Calculations on B3AlSb4 (space group No. 6) with DFT-PBEsol yield a volume of 20.4 Å³/atom.